Co5Fe4Pt (Cmmm) (+0.5% uniaxial strain along [001]) was studied in GGA-PBEsol, where its longest center-to-vertex distance in the Fe coordination polyhedron equals 2.845 angstrom and its ⟨ε_⊥⟩ equals -0.161 %.

Within GGA-PBEsol, BiFe2O6Ti (R3) (+0.8% uniaxial strain along [1-100]) (remark: not the ground state; doubtful: the result may have an error that comes from the set-up or the analysis) is found to have a longest center-to-vertex distance in the Fe coordination polyhedron of 2.192 angstrom.

Within GGA-PBE, Fe3Ni5Pt2 (C2/m) (+3% biaxial strain in the (001) plane) is found to have a longest center-to-vertex distance in the Fe coordination polyhedron of 2.733 angstrom and an ε_zz (z normal to the (001) plane) of -3.686 %.

FeCo2NiB4 (Pm) (at 8 GPa) was studied in GGA-PBE, where its longest center-to-vertex distance in the Fe coordination polyhedron equals 2.133 angstrom and its relative volume change equals -2.663 %.

MnP-type AsFe (at 5 GPa) was studied in GGA-PBE, where its longest center-to-vertex distance in the Fe coordination polyhedron equals 2.468 angstrom and its relative volume change equals -3.225 %.

Within GGA-PBEsol, Co2Fe (C2/m) (-1.5% biaxial strain in the (001) plane) is found to have a longest center-to-vertex distance in the Fe coordination polyhedron of 2.557 angstrom and an ε_zz (z normal to the (001) plane) of 1.546 %.

Within GGA-PBE, FeHSe2 (Pnnm) is found to have a longest center-to-vertex distance in the Fe coordination polyhedron of 2.444 angstrom.

Fe3NiPdPt (Amm2) (-0.8% uniaxial strain along [100]) was studied in GGA-PBE, where its longest center-to-vertex distance in the Fe coordination polyhedron equals 2.829 angstrom and its ⟨ε_⊥⟩ equals 0.207 %.

FePt3 (Cmmm) was studied in GGA-PBEsol, where its longest center-to-vertex distance in the Fe coordination polyhedron equals 2.742 angstrom.

Within GGA-PBEsol, CoFeMnNi (Pmm2) is found to have a longest center-to-vertex distance in the Fe coordination polyhedron of 2.508 angstrom.

Within GGA-PBEsol, Fe2CoNi5 (Pmmm) (-2.4% biaxial strain in the (100) plane) is found to have a longest center-to-vertex distance in the Fe coordination polyhedron of 2.476 angstrom and an ε_zz (z normal to the (100) plane) of 2.702 %.

Fe3Ni2 (C2/m) (-2.25% uniaxial strain along [001]) was studied in GGA-PBE, where its longest center-to-vertex distance in the Fe coordination polyhedron equals 2.848 angstrom and its ⟨ε_⊥⟩ equals 0.411 %.

Fe3C (Pnma) (-0.75% biaxial strain in the (100) plane) was studied in GGA-PBEsol, where its longest center-to-vertex distance in the Fe coordination polyhedron equals 1.972 angstrom.

Within GGA-PBE, CoFe3Ni5Pt3 (Pmm2) (-2.25% biaxial strain in the (001) plane) is found to have a longest center-to-vertex distance in the Fe coordination polyhedron of 2.707 angstrom and an ε_zz (z normal to the (001) plane) of 2.553 %.

marcasite-type FeP2 (Pnnm) was studied in GGA-PBEsol, where its longest center-to-vertex distance in the Fe coordination polyhedron equals 2.230 angstrom.

Within GGA-PBEsol, CoFeNiPt (Pmm2) (+1.6% uniaxial strain along [010]) is found to have a longest center-to-vertex distance in the Fe coordination polyhedron of 2.598 angstrom and a ⟨ε_⊥⟩ of -0.608 %.

Fe2MnPt (Pmm2) was studied in GGA-PBE, where its longest center-to-vertex distance in the Fe coordination polyhedron equals 3.091 angstrom.

Within GGA-PBEsol, FeMnNiO4 (Imma) (+1.6% uniaxial strain along [100]) is found to have a longest center-to-vertex distance in the Fe coordination polyhedron of 1.896 angstrom and a ⟨ε_⊥⟩ of -0.548 %.

Within GGA-PBE, Fe5CoB6 (Amm2) is found to have a longest center-to-vertex distance in the Fe coordination polyhedron of 2.168 angstrom.

B2CoFe (Pmn2_1) (-1.5% uniaxial strain along [010]) was studied in GGA-PBEsol, where its longest center-to-vertex distance in the Fe coordination polyhedron equals 2.129 angstrom and its ⟨ε_⊥⟩ equals 0.506 %.

Within GGA-PBEsol, Fe2O6SrZr (Imm2) is found to have a longest center-to-vertex distance in the Fe coordination polyhedron of 2.072 angstrom.

Fe2O5Sr3 (Immm) (+0.5% biaxial strain in the (001) plane) was studied in GGA-PBEsol, where its longest center-to-vertex distance in the Fe coordination polyhedron equals 1.904 angstrom and its ε_zz (z normal to the (001) plane) equals -0.281 %.

Co2Fe3Ni7 (Pmm2) (+2.4% biaxial strain in the (001) plane) was studied in GGA-PBEsol, where its longest center-to-vertex distance in the Fe coordination polyhedron equals 2.523 angstrom and its ε_zz (z normal to the (001) plane) equals -2.768 %.

FeNiP (Pm) (+2% biaxial strain in the (010) plane) was studied in GGA-PBE, where its longest center-to-vertex distance in the Fe coordination polyhedron equals 2.724 angstrom and its ε_zz (z normal to the (010) plane) equals -2.307 %.

Within GGA-PBEsol, Co3Fe3Ni2 (Pmmm) (at 4 GPa) is found to have a longest center-to-vertex distance in the Fe coordination polyhedron of 2.496 angstrom and a relative volume change of -1.788 %.

Within r²SCAN, Na4FeO3 (Cc) (+1% uniaxial strain along [001]) is found to have a longest center-to-vertex distance in the Fe coordination polyhedron of 1.882 angstrom and a ⟨ε_⊥⟩ of -0.227 %.

Within GGA-PBEsol, CoFe2Ni (Pmma) (+2% biaxial strain in the (010) plane) is found to have a longest center-to-vertex distance in the Fe coordination polyhedron of 2.541 angstrom and an ε_zz (z normal to the (010) plane) of -2.729 %.

Fe2Ni4PdPt (Pmmm) (-2% biaxial strain in the (001) plane) was studied in GGA-PBEsol, where its longest center-to-vertex distance in the Fe coordination polyhedron equals 2.573 angstrom and its ε_zz (z normal to the (001) plane) equals 2.240 %.

WFe (Cmmm) was studied in GGA-PBEsol, where its longest center-to-vertex distance in the Fe coordination polyhedron equals 3.131 angstrom.

B4CoFe2Ni (Pm) (+1% biaxial strain in the (001) plane) was studied in GGA-PBE, where its longest center-to-vertex distance in the Fe coordination polyhedron equals 2.176 angstrom and its ε_zz (z normal to the (001) plane) equals -1.242 %.

FeMnNiPt (Pmmm) (+1.5% uniaxial strain along [100]) was studied in GGA-PBE, where its longest center-to-vertex distance in the Fe coordination polyhedron equals 2.659 angstrom and its ⟨ε_⊥⟩ equals -0.664 %.

Within GGA-PBEsol, FeMn2Ni4Pt (Pmm2) (-1.5% biaxial strain in the (010) plane) is found to have a longest center-to-vertex distance in the Fe coordination polyhedron of 2.581 angstrom and an ε_zz (z normal to the (010) plane) of 1.750 %.